DFT results

[DFT-PBEsol] Cr3Pd7 (C2/m, monoclinic), spin-polarized, FM: magnetic moment per atom = 0.89 Bohr magnetons per atom